Within optB88-vdW//rev-vdW-DF2, MeCp-covered Ru(0001) (1.02 nm² cell) (remark: not checked against measurements) is found to have a mean formation energy per adsorbate at 1.0 per nm², against CH4(g) and H2(g) of 4.13 eV, a mean formation energy per adsorbate at 2.0 per nm², against CH4(g) and H2(g) of 4.24 eV, a mean formation energy per adsorbate at 2.9 per nm², against CH4(g) and H2(g) of 4.51 eV and a mean formation energy per adsorbate at 3.9 per nm², against CH4(g) and H2(g) of 5.17 eV.
Within rev-vdW-DF2, an adsorbed layer of CHC on Si-terminated C54-TiSi2(111) (1.36 nm² cell) (remark: not checked against measurements; the surface itself rearranges; a forced packing, past saturation) is found to have a mean formation energy per adsorbate at 12.5 per nm², against CH4(g) and H2(g) of 3.76 eV.